PBEsol on HSE06 bands+SOC gives trigonal HfSnS$_{4}$ (P-3m1, no. 164) (remark: doubtful) a hole mobility along the c axis at 300 K of 22.27 cm²/Vs and a hole mobility perpendicular to the strained plane at 300 K of 22.27 cm²/Vs.